Simulation summary

GW (G0W0 from r²SCAN) gives C₉H₇N₅ (P-1) (pressure: 3 GPa) a calculated lowest direct band-gap energy E_dir of 5.856 eV. PET-MAD-S 1.6 (machine-learned potential) gives Rb₄BeAsP (Cm) a bulk modulus B of 16 GPa. PBEsol predicts that Li₂BeSiTe₄ (P1) (biaxially strained by +3% in the (001) plane) has an atomic volume of 29.2 Å3/atom. PBEsol predicts that Ti4CrN4 (I4/m) (remark: doubtful: two programs disagree under PBEsol) has a largest atomic spin magnetic moment of 0.400 μB. DD-r²SCANH gives SrBi₂O₆ (P-31m) a calculated band gap of 3.49 eV. Experiment gives it an optical gap of 2.0 eV (diffuse reflectance). PBEsol gives La6TaO12 (R-3) a theoretical density of 6.724 g/cm³, an average nearest-neighbour interatomic distance of 2.214 Å, a lattice constant a of 10.24 Å, a c-axis length of 9.838 Å and a mean distance between the lanthanum site and the 7 closest atoms of 2.462 Å. PBEsol gives Cu₄NiCd (P4/mmm) a formation energy per atom of 0.05 eV per atom. LDA gives CsNaPdSe2 (Imm2) an atomic volume of 27.1 Å3/atom.